First-principles data

compound; space group; theory; result
Mn12O7F17; P1; HSE06; calculated minimum direct energy gap 1.34 eV
CH6Cl5Hg2N3; C2221; r2SCAN+rVV10; "calculated minimum direct energy gap 3.08 eV; calculated fundamental gap including spin–orbit effects 2.81 eV"
CdInO(AsO4); C2/c; HSE06; "calculated minimum direct energy gap 3.19 eV; calculated fundamental gap including spin–orbit effects 3.17 eV"
K3NaMo2O8; P-3m1; HSE06; "calculated minimum direct energy gap 6.08 eV; calculated fundamental gap including spin–orbit effects 6.05 eV"
Ba8Sb5I; I-4; HSE06; "calculated minimum direct energy gap 1.50 eV; calculated fundamental gap including spin–orbit effects 1.32 eV; calculated lowest direct energy gap with spin–orbit effects 1.32 eV"
BiCuPdTe3; P212121; r2SCAN+rVV10; "calculated minimum direct energy gap 0.57 eV; calculated fundamental gap including spin–orbit effects 0.18 eV"
vanadium(IV) chloride; P-1; HSE06; calculated minimum direct energy gap 2.12 eV
Cs2Yb2BiP; P4mm; HSE06; "calculated minimum direct energy gap 1.56 eV; calculated fundamental gap including spin–orbit effects 1.03 eV; calculated lowest direct energy gap with spin–orbit effects 1.07 eV"
Tl2La2PaS6; C2/m; HSE06; calculated minimum direct energy gap 2.13 eV
C13H13CuN3O3; P21; HSE06; calculated minimum direct energy gap 3.02 eV
InAlS2; C2/m; HSE06; "calculated minimum direct energy gap 2.16 eV; calculated fundamental gap including spin–orbit effects 2.04 eV"
Ba3PdSn2O9; P-3m1; HSE06; "calculated minimum direct energy gap 1.76 eV; calculated fundamental gap including spin–orbit effects 1.76 eV; calculated lowest direct energy gap with spin–orbit effects 1.76 eV"